Formula & Space group & System & Theory & Surface energy per unit area [J m-2] \\
\hline
Zr7NbW & R3, rhombohedral & (10-10) surface plane & r2SCAN & 1.8 \\
Hf3Au4Sn4 & I-42m & (101) surface & r2SCAN & 1.3 \\